Computed values

We ran PET-OMAD-S (machine-learned potential) on trigonal AlYN2 in P3m1, #156 and found that its bulk modulus is 126 GPa.